{"compound": "Sr₃NiRh₂O₉", "space_group": "P3̄m1", "method": "r2SCAN+U", "volume per atom [A^3/atom]": 12.1}
{"compound": "La4SiPBr2", "space_group": "P2/m", "method": "r2SCAN+rVV10", "volume per atom [A^3/atom]": 29.3}
{"compound": "LaAu₉Ga₃", "space_group": "C2/m", "method": "r²SCAN", "volume per atom [A^3/atom]": 18.5}
{"compound": "MnFeGe", "space_group": "Pmmn", "method": "r²SCAN", "volume per atom [A^3/atom]": 13.8}
{"compound": "YbNi₃", "space_group": "R3̄m", "method": "r²SCAN", "volume per atom [A^3/atom]": 13.8}
{"compound": "Ta₅Nb₄Au₂", "space_group": "P1̄", "method": "r²SCAN", "volume per atom [A^3/atom]": 17.8}
{"compound": "CuInHfSe₃", "space_group": "P2₁/m", "method": "r²SCAN", "volume per atom [A^3/atom]": 24.3}
{"compound": "CaMnAs₂", "space_group": "P4/nmm", "method": "r²SCAN", "volume per atom [A^3/atom]": 21.0}